Computed values

monoclinic Cl1 I2 O3 Pr3 (No. 12); DFT-PBE; cell volume per atom 28.8 Å³ per atom
rhombohedral Fe2 Mn1 Ni3 O8 (No. 166); DFT (r2SCAN); formation enthalpy -1.59 eV per atom
tetragonal Bi2 O4 Pd1 (No. 130); hybrid DFT (HSE06); calculated smallest direct band-gap energy Eg,dir 2.09 eV; calculated band gap including spin-orbit coupling 1.40 eV
orthorhombic B2 Ca1 Co1 Ir2 (No. 65); DFT (r2SCAN); formation enthalpy -0.53 eV per atom
monoclinic Cl3 Cr1 Na1 (No. 15); r2SCAN+U; calculated VBM–CBM gap 0.68 eV
triclinic Cs1 O6 P1 S1 (No. 1); r2SCAN+rVV10; formation enthalpy -1.92 eV per atom
monoclinic In2 S3 (No. 12); DFT (r2SCAN); formation enthalpy -0.74 eV per atom [lab value: In2 S3 (I41/amd): formation enthalpy -355.8 kJ/mol (298 K)]
LiVRe2O6 (R3); r2SCAN+U; ρ_calc 8.47 g/cm3; formation energy with respect to competing phases 121 meV atom⁻¹
triclinic B2 O5 Zn2 (No. 2); hybrid DFT (HSE06); calculated VBM–CBM gap 5.76 eV
triclinic F4 Mo1 Na1 (No. 2); DFT (r2SCAN); calculated VBM–CBM gap 2.54 eV
triclinic Fe1 Lu2 Na2 O5 (No. 1); r2SCAN+U; maximum local moment m_max 3.30 Bohr magnetons; E(lowest non-FM order) − E(FM) -70.6 meV per magnetic atom
cubic Ge1 Ru1 V1 (No. 216); DFT-PBEsol; formation enthalpy -0.10 eV per atom
hexagonal Cs1 I3 Mn1 (No. 194), bands: r2scan; DFT (r2SCAN); frontier d-electron bandwidth W 2.42 eV; largest hopping integral in the frontier d bands 0.218 eV; spread in frontier d-orbital energies εd 1.49 eV
MnTcO4 (P2/c); DFT (r2SCAN); maximum local moment m_max 2.43 Bohr magnetons; volume magnetization μ0M 0.00 T
monoclinic Br3 Se1 W1 (No. 12); r2SCAN+rVV10; ρ_calc 6.25 g/cm3; formation energy with respect to competing phases -10 meV atom⁻¹; energy of cohesion 3.68 eV per atom
triclinic B1 Cs3 Li1 S4 (No. 2); DFT (r2SCAN); net magnetization 0.00 μB per atom
rhombohedral Na1 Nd1 S2(0001) (No. 166); DFT (r2SCAN); specific surface energy 0.50 J m⁻²
cubic Br3 I1 Rb4 (No. 229); hybrid DFT (HSE06); calculated smallest direct band-gap energy Eg,dir 5.00 eV
cubic Cu3 Pd5 (No. 229); DFT (r2SCAN); net magnetization 0.00 μB per atom
tetragonal F4 Pb1 Pd1 (No. 140); DFT-PBE; ρ_calc 6.59 g/cm3; formation energy with respect to competing phases -21 meV atom⁻¹; energy of cohesion 3.68 eV per atom [lab value: density 6.92 g/cm³ (KBrF4 type, X-ray)]
rhombohedral Cs1 F7 Te1 (No. 146); DFT (r2SCAN); formation enthalpy -2.38 eV per atom
orthorhombic F3 Ga1 Ir2 Mn1 O5 (No. 31); DFT (r2SCAN) (remark: the magnetic order is undecided); maximum local moment m_max 4.21 Bohr magnetons; volume magnetization μ0M 0.00 T; absolute value of the spin polarization at EF 0.0 %; E(lowest non-FM order) − E(FM) -21 meV per magnetic atom
monoclinic Au2 I3 Li1 (No. 12); hybrid DFT (HSE06); calculated VBM–CBM gap 2.90 eV
hexagonal Cs1 La1 O2 (No. 194); hybrid DFT (HSE06); calculated VBM–CBM gap 4.28 eV
LuCoB4 (Cmcm); DFT (r2SCAN); net magnetization 0.00 μB per atom
rhombohedral Cl5 Co1 W1 (No. 160); r2SCAN+U; formation enthalpy -1.00 eV per atom
triclinic Fe4 Li5 O9 (No. 1); r2SCAN+U; formation enthalpy -1.84 eV per atom
monoclinic B2 S3 (No. 9); DFT (r2SCAN); formation enthalpy -0.42 eV per atom [lab value: B2 S3 (phase not stated): formation enthalpy -0.522 eV/atom (298 K)]
rhombohedral Cl6 Hg1 Re1 (No. 146); hybrid DFT (HSE06); cell volume per atom 30.8 Å³ per atom
Lu2Mn6O9 (Cmcm); r2SCAN+U; maximum local moment m_max 4.26 Bohr magnetons; volume magnetization μ0M 0.59 T; E(lowest non-FM order) − E(FM) -42.8 meV per magnetic atom
Y2ScIr (P21/c); DFT-PBE; net magnetization 0.00 μB per atom
hexagonal Ca1 Cu2 Ge1 (No. 194); DFT (r2SCAN); net magnetization 0.00 μB per atom